When B trapped at a vacancy of Al in Mo$_3$Al (No. 223) is calculated with r2SCAN+rVV10 on rescaled r2SCAN geometries (remark: not checked against measurements), the common logarithm of the vacancy content per matrix atom that puts half of the B in B–vacancy complexes at 100 °C is -63.0, the common logarithm of the vacancy content per matrix atom that puts half of the B in B–vacancy complexes at 400 °C is -35.2 and the common logarithm of the vacancy content per matrix atom that puts half of the B in B–vacancy complexes at 800 °C is -22.3.